Simulation summary

| Formula | Space group | Theory | Result |
|---|---|---|---|
| CrLa3N5 | I4/mcm | DFT-r2SCAN | average Bader volume of La 18.4 Å^3; average Bader volume of Cr 7.4 Å^3; average Bader volume of N 14.1 Å^3 |
| KNa5Te3 | Cmcm | r²SCAN+rVV10 | average Bader volume of K 24.7 Å^3; average Bader volume of Na 10.9 Å^3; average Bader volume of Te 68.2 Å^3 |